Simulation summary

* YSc3AlN5 in Cm: DFT-PBEsol mixing energy relative to YSc4N5 and YAl4N5 in the C2/m structure 51.03 meV/atom